{"formula": "monoclinic BaSr₂Zn₂", "sg": "C2/c", "xc": "r2SCAN meta-GGA", "5d-projected local density of states at the Fermi level per eV per barium atom": 0.81, "4d-projected local density of states at the Fermi level per eV per strontium atom": 0.67, "3d-projected local density of states at the Fermi level per eV per zinc atom": 0.004}
{"formula": "tetragonal Zn₂SiO₄", "sg": "I-42d", "case": "Co_Zn, growth conditions most conducive to defect formation", "xc": "r²SCAN with HSE06 band edges", "ΔH_f (E_F = E_VBM + E_g/2) [eV]": 0.24}
{"formula": "monoclinic C₆H₁₈O₈P₂Zn", "sg": "C2/c", "case": "hole-type charge carriers", "xc": "r²SCAN+SOC", "peak τ-scaled power factor σS²/τ at 300 K [×10¹⁰ W/(m K² s)]": 31, "peak τ-scaled power factor σS²/τ at 900 K [×10¹⁰ W/(m K² s)]": 32}
{"formula": "film of β-TeO₃(10-11) on monoclinic NiWO₄(010)", "xc": "r²SCAN+rVV10 with HSE06 band edges", "E_v(TeO₃) - E_v(NiWO₄) [eV]": -1.32, "E_c(TeO₃) - E_c(NiWO₄) [eV]": -2.01}
{"formula": "orthorhombic LaTa₃O₉", "sg": "Pnma", "case": "Mn_Ta, 4a site, fractional coordinates 0, 0, 0, growth limit where the defect forms most readily", "xc": "r²SCAN with HSE06 band edges", "remark": "further charges may be stable", "ΔH_f (E_F = E_VBM + E_g/2) [eV]": 0.16}
{"formula": "film of trigonal CaMg₂N₂(0001) on cubic PbSe(100)", "xc": "r²SCAN+rVV10 with HSE06 band edges", "remark": "this method missed its lab check", "E_c(CaMg₂N₂) - E_c(PbSe) [eV]": 2.64}
{"formula": "LiAc2IrO6", "sg": "P21/c", "xc": "r2SCAN meta-GGA", "highest-frequency Ir NQR line [MHz]": 243}
{"formula": "orthorhombic Y₃Ir₂PtIn₂Sn", "sg": "Amm2", "xc": "r2SCAN meta-GGA", "EFG V_zz (Ir) [×10²¹ V/m²]": 34.8, "asymmetry parameter η of the Ir EFG tensor": 0.29, "size of the Ir NMR quadrupolar coupling C_Q [MHz]": 687, "highest-frequency Ir NQR line [MHz]": 348, "EFG V_zz (Pt) [×10²¹ V/m²]": 13.7, "asymmetry parameter η of the Pt EFG tensor": 0.30}
{"formula": "tetragonal HfZrMoAu", "sg": "P4mm", "xc": "r2SCAN meta-GGA", "EFG V_zz (Au) [×10²¹ V/m²]": -23.4, "asymmetry parameter η of the Au EFG tensor": 0.00, "size of the Au NMR quadrupolar coupling C_Q [MHz]": 310, "highest-frequency Au NQR line [MHz]": 155}
{"formula": "PuNF", "sg": "P4/nmm", "xc": "r2SCAN meta-GGA", "average volume per atom [A^3/atom]": 14.2}
{"formula": "BaSrAu2P2", "sg": "P-3m1", "case": "197Au Mössbauer spectrum", "xc": "r2SCAN meta-GGA", "QS(Au) [mm/s]": 5.84, "EFG V_zz (Au) [×10²¹ V/m²]": 55.1, "asymmetry parameter η of the Au EFG tensor": 0.00}
{"formula": "monoclinic CsAg₃S₂", "sg": "C2/m", "xc": "r2SCAN meta-GGA", "polaron-renormalised hole mass [m_0]": 2.0}
{"formula": "rhombohedral CdAl₄P₄Se", "sg": "R3m", "xc": "r2SCAN meta-GGA", "widest gap in the phonon density of states [1/cm]": 14}
{"formula": "monoclinic Ni₃Pt₂", "sg": "P2₁/m", "xc": "r²SCAN+SOC", "magnetic anisotropy constant K [MJ/m³]": 2.10, "magnetocrystalline anisotropy (MCA) [meV per magnetic atom]": 0.28, "anisotropy field [T]": 9.7, "magnetic hardness parameter": 2.99, "BH_max limit [kJ/m³]": 59}
{"formula": "triclinic La₂W₂O₉", "sg": "P-1", "case": "La_W, atomic position 2i: 0.34, 0.35, 0.8", "xc": "r²SCAN with HSE06 band edges", "N_unpaired (q = -1)": 2}
{"formula": "cubic TiCoPtZn", "sg": "F-43m", "xc": "r2SCAN meta-GGA", "electronic density of states N(E_F) with SO coupling [per eV per atom]": 0.31}